compound & space group & functional & remark & mixing energy relative to S and Se in the C2221 structure [meV per atom] \\
\hline
triclinic S$_3$Se & P1, #1 & OFR2 & doubtful: it includes the strain energy of another functional's geometry & 16.16 \\